Calculated properties

InP, Ga-for-P substitution, charge +3, spin 1/2, about Cs symmetry, nucleus: P with 4 In at 2.54 to 2.56 Å, 7.23 Å from the atom with the most spin, mean of 2 alike
functional: HSE06
remark: this charge is never the stable one; the isotropic part lacks core polarization
smallest-magnitude principal value of the ³¹P hyperfine tensor: 13.1 MHz
³¹P principal hyperfine coupling constant (intermediate in magnitude): 13.5 MHz
largest-magnitude eigenvalue of A(³¹P): 31.1 MHz

GaP, Mg–Mg defect pair (Mg_Ga–Mg_Ga), charge -1, spin 1/2, about C2v symmetry, nucleus: P with 4 Ga at 2.36 to 2.37 Å, 7.71 Å from the atom with the most spin, mean of 2 alike
functional: HSE06
remark: probably depends on the cell's size; the isotropic part lacks core polarization
smallest-magnitude principal value of the ³¹P hyperfine tensor: -1.99 MHz
³¹P principal hyperfine coupling constant (intermediate in magnitude): -2.43 MHz
largest-magnitude eigenvalue of A(³¹P): 29.5 MHz